First-principles data

When monoclinic CuHgGaTe3 [#8] is calculated with DFT-LDA, the theoretical bandgap energy is 0.0 eV.

We ran GGA-PBEsol on TiNb2Co [Imm2] (on the lattice of TiMo2Co) and found that its softest optical mode frequency at q = 0 (negative if unstable) is 127.2 cm-1.

We ran GGA-PBEsol on tetragonal LaIrAl6 [#123] (remark: without LO-TO splitting) and found that its highest optical phonon frequency at Γ is 427 cm-1.

When trigonal Zr2Sn3S4Se6 [#156] is calculated with rVV10, the hole conductivity effective mass (directional harmonic mean) is 0.296 m₀, the Hill shear modulus is 19.58 GPa, the aggregate Young's modulus Y (VRH) is 49.65 GPa, the second-order elastic constant C11 is 107.2 GPa and the second-order elastic constant C12 is 28.04 GPa.

We ran HSE on hexagonal ReIn [#191] and found that its softest optical mode frequency at q = 0 (negative if unstable) is 47.05 cm-1.

When trigonal TiSi4C5 [#156] is calculated with GFN1-xTB (tight binding), the bulk modulus K is 192 GPa.

When orthorhombic BaCaIrAgN [#74] is calculated with DFT-LDA, the cell volume per atom is 21 Å3/atom.

We ran r²SCAN on trigonal LaYO3 [#164] and found that its cell volume per atom is 15 Å3/atom.